## Mg2CdZn2Se5 in Imm2, no. 44
MPB, on r2SCAN+rVV10 with the gap of HSE06 results
minimum pitch between two waveguides at 633 nm: 768 nm

## ilmenite-type NaNbO3 in R-3, (0001) surface
r2SCAN meta-GGA results
surface energy σ: 0.45 J/m²

## Pb7SiO16 in Immm, no. 71
r2SCAN meta-GGA results
V/N: 13.2 A^3/atom

## Sc5MgGa3 in P63/mcm, (0001) surface
r2SCAN meta-GGA results
workfunction: 3.01 eV